Simulation summary

r2SCAN+rVV10 run on LaCu3 (R-3m) finished: formation energy = -0.11 eV per atom